1. (11-20) rhombohedral Cs2HF surface (R-3m), 6.6 Å thick film: HSE06@PBE theoretical E_g (direct) 3.103 eV